Simulation summary

YAg3P2S8 (C2/c, monoclinic); DFT-r2SCAN; average Bader volume of Ag: 20.3 Å3; average Bader volume of Y: 14.6 Å3; average Bader volume of P: 10.2 Å3; average Bader volume of S: 27.0 Å3